Simulation summary

[r²SCAN] Nb6InSb in No. 200: states at the Fermi level = 1.23 per eV per atom
[r²SCAN] Ti4In3Ga in No. 123: shear modulus = 63.0 GPa, Young's modulus = 157 GPa, Poisson ratio = 0.25, density = 6.90 g/cm³, hydrostatic bulk modulus = 103 GPa, universal anisotropy index = 0.45
[r²SCAN] Ca3CeNp2N6 in C2/m: electrons per atom (filled shells, Np 5f) = 3.8, band centre from the valence band top (filled shells, Np 5f) = -0.96 eV, electrons per atom (filled shells, N 2p) = 4.2, band centre from the valence band top (filled shells, N 2p) = -2.58 eV
[r2SCAN+rVV10] K2AgSn3S8 in No. 160: electrons per atom (filled shells, K 3p) = 6.0, band centre from the Fermi level (filled shells, K 3p) = -14.05 eV, electrons per atom (filled shells, Ag 4d) = 9.6, band centre from the Fermi level (filled shells, Ag 4d) = -3.97 eV, electrons per atom (filled shells, Sn 5s) = 1.2, band centre from the Fermi level (filled shells, Sn 5s) = -8.53 eV
[r²SCAN] KEu2CuS6 in Fddd: net magnetic moment = 1.20 μB/atom
[r²SCAN] ErCr6Ge6 in Amm2: volume = 15.6 Å³/atom
[r²SCAN] LiPaNSe in No. 166: electron mass (in the ab plane) = 3.3 m_e, electron mass (along c) = 12 m_e
[r²SCAN] Ti3Mn8In in No. 8: resistivity times mean free path along worst axis = 80.3 ×10⁻¹⁶ Ω m²
[r²SCAN] Mg2HfS4 in No. 91: formation energy = -1.72 eV/atom
[r²SCAN] YMg2Pt9 in P4/mmm: mean Bader basin volume (Y) = 11.9 Å³, mean Bader basin volume (Mg) = 5.0 Å³, mean Bader basin volume (Pt) = 18.7 Å³
[r2SCAN shifted to the HSE06 gap] Li6NBrCl2 in No. 12: refractive index at 589 nm (at 20° from c) = 1.77, refractive index at 589 nm (along b) = 1.81, refractive index at 589 nm (at 14° from a) = 1.81
[r²SCAN] Ra2CuPoO6 in I4/mmm: electron density of states mass = 0.67 m_e, effective density of conduction states at 300 K = 1.4e+19 per cm³, distance to the next conduction band of its spin = 0.86 eV, hole mass = 1.3 m_e, hole density of states mass = 2.1 m_e, effective density of valence states at 300 K = 7.6e+19 per cm³
[r²SCAN] Au4AlP10 in R3m: elastic constant (C11) = 174 GPa, elastic constant (C12) = 75.4 GPa, elastic constant (C13) = 41.0 GPa, elastic constant (C33) = 181 GPa, elastic constant (C44) = 38.5 GPa, elastic constant (C14) = 11.7 GPa
[r2SCAN with spin–orbit coupling] C12H9NO3S2 in No. 2: r2SCAN gap with the coupling = 2.14 eV
[r2SCAN+U] Fr3MnF6 in No. 139: energy above hull = 13 meV/atom, density = 6.22 g/cm³, formation energy with spin-orbit coupling = -2.915 eV/atom
[r2SCAN shifted to the HSE06 gap] Li6CaCeO6 in P-31c: refractive index at long wavelengths = 1.78, electronic permittivity = 3.18, refractive index at 589 nm = 1.82, birefringence at long wavelengths = 0.032, birefringence at 589 nm = 0.036, Abbe number = 33